Calculated properties

| crystal | case | method | remark | result |
|---|---|---|---|---|
| aqueous cleavage of the Si-O bond of Si(OH)3-OC2H5 (a cluster model of deposited SiO2) by acid hydrolysis with H3O⁺ | explicit solvation by 3 further H2O, 1 mol dm⁻³ etchant, by an associative mechanism | ωB97M-V/C-PCM//B3LYP-D4 | this method missed its lab check; probably too high, as the hydronium must stay beside the bond | Gibbs energy of the reactant complex relative to the separated reactants (25 °C) 30.6 kJ/mol; Gibbs energy of the first transition state relative to the separated reactants (Si-O forms and H transfer, 25 °C) 61.3 kJ/mol; Gibbs energy of the intermediate relative to the separated reactants (adduct, 25 °C) 50.4 kJ/mol; Gibbs energy of the second transition state relative to the separated reactants (Si-O breaks and H transfer, 25 °C) 66.9 kJ/mol; Gibbs energy of the product complex relative to the separated reactants (25 °C) 29.0 kJ/mol |
| BaSnO3 in its perovskite form | (001) layer biaxially strained by +2%, P4/mmm space group, pseudocubic a axis no longer than b | PBEsol on r2SCAN+rVV10 geometries | not checked against measurements | mean Born effective charge of Ba along a 2.75 e; mean Born effective charge of Ba along b 2.75 e; mean Born effective charge of Ba along c 2.77 e; mean Born effective charge of Sn along a 4.50 e; mean Born effective charge of Sn along b 4.50 e; mean Born effective charge of Sn along c 4.42 e |
| the bcc Mo(110) / 3 atomic planes of O-terminated monoclinic MoO2(010) / bcc Mo(110) junction | listed from the bottom up, matched at 12:3:12 surface cells, strained by up to 2.8%, each crystal's close-packed rows turned from the last one's by 12° then 12° | r2SCAN | an idealized interface; a layer is distorted or partly rebuilt; a lower structure may exist | interlayer spacing (between the MoO2 and the upper Mo) 1.28 Å; shortest O-Mo distance (between the MoO2 and the upper Mo) 2.03 Å; shortest Mo-Mo distance (between the MoO2 and the upper Mo) 2.64 Å |
| amorphous indium gallium zinc oxide with an atomic ratio of In:Ga:Zn = 5:1:3 | In atom (bonded to 5 O; 2.95 Å from the defect) at an O vacancy (charge +2; the missing O was bonded to 1 Ga and 2 Zn; nearest metals Zn at 2.4 Å, Zn at 2.5 Å, Ga at 2.7 Å, In at 2.9 Å and Ga at 3.4 Å) | r2SCAN | not checked against measurements; a learned potential made the glass; without the cell's charged background, about 0.2 eV higher per unit of positive charge; with the core hole its sign may differ | initial-state In 1s binding-energy shift (relative to its element's mean in the defect-free film) 0.43 eV; initial-state In 1s binding-energy shift (relative to the same atom without the defect) -0.11 eV |
| gas-phase reaction B(OEt)3 → BH(OEt)2 + MeCHO | - | ωB97M-V//PBE0-D3(BJ) | not checked against measurements | reaction enthalpy at 298 K 186.8 kJ/mol; Gibbs energy of reaction at 298 K and 1 bar 129 kJ/mol; Gibbs energy of reaction at 500 K and 1 bar 87 kJ/mol; Gibbs energy of reaction at 700 K and 1 bar 46 kJ/mol |
| β-silicon nitride | Pb_Si, M_tot = 0 μ_B at q = 0, M_tot = 1 μ_B at q = -1 | DD-r2SCAN + one-dimensional multiphonon theory with HSE06 coupling | one charge is never the lowest (negative U); such values missed their lab check badly, and real capture can be far faster | direct multiphonon capture cross-section at 300 K (electron capture at charge 0) 2e-20 cm² |
| bond-breaking step that turns adsorbed CH3CHNCH3 into adsorbed CH3CNCH3 plus hydrogen adatom on Ni/Si-terminated NiSi(111) | - | optB88-vdW//rev-vdW-DF2 | the same calculation in rev-vdW-DF2 missed its lab check | activation barrier from the adsorbed reactant 0.69 eV; energy of the transition state relative to the gas-phase reactant -1.54 eV |
| clean (100) surface of silicon with p(2×2) ordering of buckled dimers | surface Si atom (bonded to 3 Si, and to C of the adsorbate; 0.4 Å below the adsorbate-free surface's top heavy atom) beside intact adsorbed HCHO, adsorbed at an areal density of 0.85/nm² | PBEsol ΔSCF on r2SCAN+rVV10 geometries | - | core-level Si 2p3/2 binding energy (from the vacuum level of the adsorbate-free surface, calibrated to one measured line) 104.16 eV; core-level Si 2p3/2 binding-energy shift (relative to the substrate's own line) -0.18 eV |